formula  space group  functional  result
CoRuP  P4/nmm  r²SCAN  resistivity times mean free path along worst axis 29.8 ×10⁻¹⁶ Ω m²; spin polarisation of current 38 %
La8CN3  C2/m, monoclinic  r2SCAN+rVV10  resistivity times mean free path along worst axis 46.5 ×10⁻¹⁶ Ω m²; spin polarisation of current 8 %
Al2MgSr6  Immm, orthorhombic  r²SCAN  resistivity times mean free path along worst axis 77.8 ×10⁻¹⁶ Ω m²; spin polarisation of current -40 %
ordered BaSn0.5Ge0.5  P21/m, monoclinic  r²SCAN  resistivity times mean free path along worst axis 245 ×10⁻¹⁶ Ω m²
ZnLa5  C2/m, monoclinic  r²SCAN  resistivity times mean free path along worst axis 24.6 ×10⁻¹⁶ Ω m²
Y3ZrN4  Cmmm  r²SCAN  resistivity times mean free path along worst axis 20.6 ×10⁻¹⁶ Ω m²
IrRuNi2  Cm, monoclinic  r²SCAN  resistivity times mean free path along worst axis 14.9 ×10⁻¹⁶ Ω m²
Ti2ScTe4  C2/m, monoclinic  r2SCAN+rVV10  resistivity times mean free path along worst axis 447 ×10⁻¹⁶ Ω m²
YRh2Pt3  Cmmm  r²SCAN  resistivity times mean free path along worst axis 13.6 ×10⁻¹⁶ Ω m²
Ni2Zr2Sc3  C2/m, monoclinic  r²SCAN  resistivity times mean free path along worst axis 42.5 ×10⁻¹⁶ Ω m²
PdIr5Zr6  P2/m, monoclinic  r²SCAN  resistivity times mean free path along worst axis 15.0 ×10⁻¹⁶ Ω m²
ZnCu2Y6  Immm, orthorhombic  r²SCAN  resistivity times mean free path along worst axis 41.6 ×10⁻¹⁶ Ω m²; spin polarisation of current 23 %
Pd7ScBa2P3  I-4m2, tetragonal  r²SCAN  resistivity times mean free path along worst axis 105 ×10⁻¹⁶ Ω m²
Sr2Rh4SbAs3  P-4m2  r²SCAN  resistivity times mean free path along worst axis 47.6 ×10⁻¹⁶ Ω m²; spin polarisation of current 9 %
GaMgPr  P-62m, hexagonal  r²SCAN  resistivity times mean free path along worst axis 235 ×10⁻¹⁶ Ω m²
GaAu14Ag  Amm2, orthorhombic  r²SCAN  resistivity times mean free path along worst axis 13.4 ×10⁻¹⁶ Ω m²